crystal & symmetry & system & functional & remark & result \\
\hline
FeNiP6 & C2/m & - & PBE & - & largest spin moment on one atom 0.000 μB \\
Zn$_{4}$As$_{2}$S & P4/mmm, No. 123 & - & PBEsol & doubtful & density of states within about 0.2 eV of the Fermi level 0.315 states/eV per atom \\
Ge$_{3}$C & R3m, No. 160 & at 4 GPa & GFN1-xTB (tight binding) & - & volume 18 Å³/atom \\
TaSi5C6 & P3m1 & -2.4% biaxial strain in the (11-20) plane & PET-OMat-S (machine-learned potential) & - & volume 11 Å³/atom \\
CdMn3Se4 & P-3m1 & at 1.5 GPa & PBEsol & - & largest spin moment on one atom 4.365 μB \\
YScSi$_{2}$O$_{7}$ & C2, No. 5 & +3% biaxial strain in the (010) plane, other dimensions held & PBEsol & - & mean in-plane stress, positive in tension 10.04 GPa \\
Mn$_{2}$SbCl & P3m1, No. 156 & - & MACE-MPA-0 (machine-learned potential) & doubtful: it relaxed to a cell whose proportions differ from the given one's by over 8% & energy of formation 0.0 eV/atom \\
SnHfO4 & P-421m & - & r2SCAN & doubtful: two programs disagree under PBEsol & Poisson's ratio (Hill average) 0.297; longitudinal speed of sound in a polycrystal 6.645 km/s \\